Computed values

Formula	System	Method	Remark	Result
elementary step PF3* + * → PF2* + F* on Mo(110)	-	optB88-vdW//rev-vdW-DF2	the same calculation in rev-vdW-DF2 missed its lab check	activation energy from the adsorbed reactant 0.27 eV; ETS − E(gas-phase reactant) -1.26 eV
reaction Ru(dmbd)(CO)3* → Ru(dmbd)(CO)2* + CO* on Ru(10-11)	dmbd: 2,3-dimethylbutadiene	optB88-vdW//rev-vdW-DF2	the same calculation in rev-vdW-DF2 missed its lab check; it probably has a faster way to split	activation energy from the adsorbed reactant 0.01 eV; ETS − E(gas-phase reactant) -4.16 eV
the reaction chain-C6* → 2 CCC* on Ir(111)	chain-C6: a chain of bare carbon atoms	optB88-vdW//rev-vdW-DF2	the same calculation in rev-vdW-DF2 missed its lab check	activation energy from the adsorbed reactant 2.39 eV
elementary step CH2C(O)O* + * → CHC(O)O* + H* on Rh(211)	-	r2SCAN+rVV10//rev-vdW-DF2	the same calculation in rev-vdW-DF2 missed its lab check; the slab's lower magnetic state isn't used	activation energy from the adsorbed reactant 0.72 eV